First-principles data

[r2SCAN+rVV10] clean copper (111) surface, MoOF4 adsorbed, 0.88 nm² surface unit cell: shortest distance from the molecule's F to the surface's Cu = 2.20 Å, elongation of the molecule's most stretched Mo-F bond on adsorption = 6 %, net Bader charge of the adsorbed molecule = -0.89 e